Calculated properties

formation of NiH(SiCl3)Cl2 from NiCl2 and SiHCl3 by gas-phase oxidative addition
functional: PW6B95-D3(BJ) on a saddle from the learned potential OrbMol-v2
remark: not checked against measurements; DFT didn't confirm this saddle; a far lower saddle may exist
transition-state electronic energy relative to the separated reactants (quintet path, step 1 of 2): 463.0 kJ/mol
transition-state electronic energy relative to the separated reactants (quintet path, step 2 of 2): 401.7 kJ/mol

ZnGaInO4 (space group P2/m, no. 10), Re on the Ga site, Ga and Zn ordered in rows, charge +2, spin 1, about Cs symmetry, nucleus: In with 6 O at 2.13 to 2.25 Å, 3.69 Å from the atom with the most spin, mean of 2 alike
functional: HSE06 hybrid DFT
remark: the sign means little, as η is near 1
indium-115 quadrupole coupling constant eQV_zz/h: 157 MHz
quadrupole asymmetry parameter: 0.95

one Sn atom incorporated in the a-SiC:H network with 42% H, +1 charge state, Fermi level at the middle of the gap, averaged over supercells using the most stable site in each
functional: DD-PBE0 on r2SCAN geometries
remark: not checked against measurements; the glass is a bond-switching model
E_sol (ref. free Sn atom): 0.17 eV

Si, Cr interstitial complexed with a substitutional Zn dopant, charge 0, spin 2, about Cs symmetry, nucleus: Si with 3 Si at 2.34 to 2.38 Å, 1 Zn at 2.43 Å and 1 Cr at 2.70 Å, 2.7 Å from the atom with the most spin
functional: PBEsol on HSE06 geometries
site spin magnetisation (Voronoi-cell integration): 0.072 electrons

an O vacancy near the interface of HfO2/SiO2 on Si(001), 0.8 Å into the amorphous SiO2 from interface 3, the second interface of SiO2 with HfO2, at a site bonded to 2 Hf + 1 Si
functional: HISS
remark: one site in one model; a metastable level in HSE06; not converged with the cell's size; the same calculation in HSE06 missed its lab check
ε(+2/+1) − E_VBM, Si: 0.61 eV

gaseous InBr3(CO), name: tribromo(carbonyl)indium
functional: G0W0@ωB97X-D3(BJ)//ωB97X-D3(BJ)
remark: not checked against measurements
BE of occupied level 8 (levels counted from the highest, degeneracies grouped): 21.1 eV
BE of occupied level 9 (levels counted from the highest, degeneracies grouped): 23.6 eV
BE of occupied level 10 (levels counted from the highest, degeneracies grouped): 24.1 eV
BE of occupied level 11 (levels counted from the highest, degeneracies grouped): 26.0 eV
BE of occupied level 12 (levels counted from the highest, degeneracies grouped): 26.1 eV
BE of occupied level 13 (levels counted from the highest, degeneracies grouped): 37.4 eV

α-cristobalite SiO2(101) slab bearing 4.9 single silanols (≡Si-OH) per square nanometer of surface, band of the bend of CH bonded to two C and Ru (mixed with the C-C stretch of CH bonded to two C and Ru; the 3rd highest in wavenumber of 5 such; 2 modes per cell) at the reacting site before the step O-Ru(C5H5)* + H2O + H2O → O-Ru(OH)* + CpH + H2O (earlier: RuCp2 binds at O-H and loses Cp as CpH), simulation cell of 1.6 nm²
functional: DFT (PBEsol)
remark: not checked against measurements; rough, from few k-points
sum of the two in-plane components of the infrared intensity per cell: 1.3 km/mol

gas-phase dissociation Hf(OMe)4(NMe3) → Hf(OMe)3(NMe3) + OCH3
functional: PBE0-D3(BJ)//ωB97X-D3(BJ)
remark: not checked against measurements
bond dissociation energy D_0: 4.91 eV

gas-phase dissociative electron attachment e⁻ + RhCp(vtms)(CO) → RhCp(vtms)⁻ (rearranged) + CO, vtms: vinyltrimethylsilane
functional: ωB97M-V//ωB97X-D3(BJ)
remark: not checked against measurements; far from the other functionals
0 K thermochemical limit for the reaction: 0.50 eV

alpha-Al2O3, O self-interstitial complexed with Si on the Al site, charge -3, atom: O with 4 Al at 1.77 to 2.02 Å and 3 O at 2.15 to 2.30 Å, part of the defect
functional: HSE06 ΔSCF on r2SCAN geometries
remark: such values missed their lab check
O 1s core-level shift relative to the perfect crystal: -2.52 eV

As-for-Se substitution in suspended single-layer penta-PdSe2
functional: r2SCAN+rVV10
remark: not checked against measurements
E_f^0 referenced to solid arsenic and solid selenium: 0.72 eV

O vacancy with 2 added H atoms near the amorphous Al2O3/bixbyite In2O3(001) interface, d_int = 0.1 Å (in a-Al2O3, from interface #1)
functional: HSE06 hybrid DFT
remark: one site in one model; includes a wider rearrangement of the stack; not checked against measurements
total binding energy with respect to 2 isolated H atoms (positive = stable), with the charge state held at 0: 3.00 eV